compound & space group & system & theory & remark & result \\
\hline
4H-SiC & - & nitrogen in an interstitial position, 4H phase, in the -1 charge state & r²SCAN + T-matrix & not checked against measurements; the defect's scattering is probably a little low; a charged defect's resonance can depend on the cell's size & lowest resonant phonon-scattering frequency (sharp or broad, from the scattering phase shifts) 4.9 THz \\
zinc indium gallium oxide (ZnInGaO₄) & R3m & substitutional arsenic impurity at the zinc site, ordered host, defect in charge state +1 & HSE06 (partly with r²SCAN force constants) + T-matrix & not checked against measurements; the defect's scattering is probably a little low; a charged defect's resonance can depend on the cell's size; the real, disordered material conducts heat much less well & lowest resonant phonon-scattering frequency (sharp or broad, from the scattering phase shifts) 1.9 THz \\
cobalt silicide (CoSi) & P2₁3 & one He atom captured by the Si monovacancy, 7 Co and 6 Si around the helium atom & r2SCAN & not checked against measurements & binding energy of interstitial He to the vacancy (positive if they attract, without zero-point energy) 4.00 eV; binding energy of interstitial He to the vacancy (positive if they attract, with zero-point energy) 4.01 eV \\
diamond(111), with one H on each top C atom & - & etch step (*C)3CH + CF3(g) → (*C)3C• + CHF3(g) (CF3• taking H), 0.88 nm² cell & r²SCAN+rVV10 & its k-points omit Γ, so the gap may be too wide & computed gap of the thin slab with its surface states (before the step) 3.38 eV; computed gap of the thin slab with its surface states (at the transition state) 1.20 eV; computed gap of the thin slab with its surface states (after the step, with any gaseous product gone) 2.27 eV \\
gaseous VH(OEt)2 & - & name: diethoxohydridovanadium & ωB97M-V//ωB97X-D3(BJ) & not checked against measurements & adiabatic ionization energy 7.42 eV \\
reaction Co(tmeda)Cl2* → Co(tmeda)Cl* + Cl* on Co/Si-terminated CoSi2(110) & - & tmeda: tetramethylethylenediamine & harmonic transition-state theory on optB88-vdW//rev-vdW-DF2 & the same calculation in rev-vdW-DF2 missed its lab check on barriers & log10 of the forward rate constant in s⁻¹ (200 °C) 12.2; log10 of the forward rate constant in s⁻¹ (300 °C) 12.4; log10 of the forward rate constant in s⁻¹ (400 °C) 12.5; log10 of the backward rate constant in s⁻¹ (300 °C, per site at unit coverages) 7.2; log10 of the reaction probability per collision from the gas (300 °C) 0.0 \\
a free-standing (111) film of 3 cation layers cut from polar orthorhombic (Pca21) ZrO2 & - & polar axis c, with 4 H2O taken up on each face and 1 × (H⁺ taken off on the positive face and H⁺ added on the negative face) per 46 Å² cell & r²SCAN+rVV10 & not checked against measurements & surface stress along the cell's 7.17 Å edge (positive if tensile) 1.04 N/m; surface stress perpendicular to the cell's 7.17 Å edge (positive if tensile) 0.70 N/m; magnitude of the shear surface stress along the cell's 7.17 Å edge 0.03 N/m \\
adsorbate-free NiAl(110) & - & ordered monolayer of the amine C10H6F17N (R-NH2 → RNH2*, R = 1H,1H,2H,2H-perfluorodecyl), 3.46 × 10¹⁴ molecules/cm², 2 per cell & optB88-vdW on rev-vdW-DF2 geometries & not checked against measurements; noisy by about 0.05 eV & work function of the uncoated surface 4.90 eV \\
alpha-Al2O3 & R-3c & Cl on O's site next to Zr on Al's site, charge 0, spin 1, about C1 symmetry, nucleus: Zr with 5 O at 2.11 to 2.31 Å and 1 Cl at 2.35 Å, part of the defect and with the most spin & r²SCAN on HSE06 geometries & not checked against measurements; the ground state is unsure & quadrupole coupling eQVzz/h of ⁹¹Zr 52.1 MHz \\
Si-terminated PtSi(011) surface with one Si atom at 3.1 Å depth replaced by Nb & - & cell edges b₀ < a₀ < c₀, Nb sits off the site in the optimized structure & rev-vdW-DF2 & - & height of Nb above the clean surface's top atoms -2.34 Å; displacement of Nb from the lattice site 0.87 Å; distance from Nb to the nearest Si 2.58 Å; distance from Nb to the nearest Pt 2.61 Å; Bader charge of Nb 1.32 e; largest displacement of a host atom 1.12 Å \\
SiHCl₃(ads) → SiHCl₂(ads) + Cl(ads) on NbSi₂(101̄2) (Si termination, I precoverage 5.2 nm⁻²) & - & periodic surface cell of 1.53 square nanometres & rev-vdW-DF2 & this method missed its lab check on clean surfaces' barriers; the surface itself rearranges & activation barrier from the adsorbed reactant 1.58 eV \\
gas-phase dissociative ionization e⁻ + TeMe(NEt2) → Te(NEt2)⁺ + CH3 + 2 e⁻ & - & - & CCSD(T)//ωB97X-D3(BJ) & not checked against measurements; a ground state's spin is unsure & thermochemical threshold energy at 0 K 9.25 eV \\
gaseous GeCl2(NH2)2 & - & name: diaminodichlorogermane & binary-encounter-Bethe (BEB) theory on G0W0 levels//ωB97X-D3(BJ) & not checked against measurements & electron-impact ionization rate coefficient (Maxwellian electrons, kT = 2 eV) 2.9e-16 m³/s; electron-impact ionization rate coefficient (Maxwellian electrons, kT = 3 eV) 2.8e-15 m³/s; electron-impact ionization rate coefficient (Maxwellian electrons, kT = 5 eV) 2e-14 m³/s; electron-impact ionization rate coefficient (Maxwellian electrons, kT = 10 eV) 1.1e-13 m³/s \\
Ge(100)-(2×1), with one H on each dimer atom & - & etch step (*Ge)2(*GeH)Ge• + SF4(g) → (*Ge)2(*GeH)GeF + SF3(g) (the dangling bond taking F from SF4), 1.28 nm² cell & r²SCAN+rVV10 & not checked against measurements & adsorption energy before reaction (negative if bound) -0.51 eV; reaction energy (from the separated reactants to the adsorbed products, before desorption) -1.21 eV \\
LaF3(0001) & - & reaction La* + 3 F* + 2 PEt3(g) → La vacancy + LaF3(PEt3)2(g) at a top La atom (originally bonded to 9 F), 1.33 nm² cell & HSE06-D3(BJ)//r²SCAN+rVV10 & not checked against measurements & overall reaction energy per atom removed 4.01 eV \\
antipolar orthorhombic (Pbca) Hf0.5Zr0.5O2 with Sc on 12.5% of the cation sites and Mo on 6.25% of the cation sites & - & stress-free, one quasi-random Hf13Zr13Sc4Mo2O64 cell & PBEsol & not checked against measurements & shortest edge of the pseudocubic cell 4.992 Å; middle edge of the pseudocubic cell 5.045 Å; longest edge of the pseudocubic cell 5.217 Å \\